DFT results

Formula & Space group & Case & Theory & Remark & Ionization potential [eV] & experimental value \\
\hline
monoclinic BiGaS6Y2 & P2_1/m, monoclinic & (20-1)-oriented surface, terminated by S over Bi, from the bulk band edges & r2SCAN+rVV10 & - & 6.60 & - \\
InP & - & (110)-oriented surface, terminated by InP over InP, from the bulk band edges & r2SCAN+rVV10 & - & 5.38 & ionisation energy 5.69 eV (zincblende, (110) face, 300 K, photoemission) \\
AgCuIn2Te4 & I-4 & (101) surface, ending in Te over In, Te and In, from the bulk band edges & hybrid DFT (HSE06) & - & 5.34 & - \\
monoclinic NdP2S7Tl & P2_1/c, monoclinic & (010)-oriented surface, terminated by S over TlS, from the bulk band edges & hybrid DFT (HSE06) & 4f levels left out & 6.39 & - \\
orthorhombic F2INaO2 & Cmcm, orthorhombic & (110)-oriented surface, terminated by F over I, 2 O and F, from the bulk band edges & DFT (r2SCAN) & - & 8.08 & - \\
monoclinic BaRh2Si9 & C2/c, monoclinic & (021)-oriented surface, terminated by Si over BaRh, from the bulk band edges & DFT (r2SCAN) & - & 3.97 & - \\
rhombohedral C3MnN3Na & R-3, rhombohedral & (01-12)-oriented surface, terminated by N over NaC, from the bulk band edges & hybrid DFT (HSE06) & - & 6.57 & - \\
Ag2InAlTe4 & I-4 & (101) surface, ending in Ag over Te, from the bulk band edges & r2SCAN+rVV10 & - & 5.24 & - \\
monoclinic In2O5Sr2 & C2/m, monoclinic & (100)-oriented surface, terminated by O over SrO, from the bulk band edges & hybrid DFT (HSE06) & - & 4.82 & - \\
orthorhombic O4SnTi & Cmmm, orthorhombic & (010)-oriented surface, terminated by O over TiSnO2, from the bulk band edges & hybrid DFT (HSE06) & - & 8.33 & - \\
orthorhombic Ba2O3Pd & Immm, orthorhombic & (001)-oriented surface, terminated by O over Ba, from the bulk band edges & DFT (r2SCAN) & - & 2.36 & - \\
tetragonal CaFSbZn & P4/nmm, tetragonal & (102)-oriented surface, terminated by ZnF over Sb, from the bulk band edges & hybrid DFT (HSE06) & - & 3.88 & - \\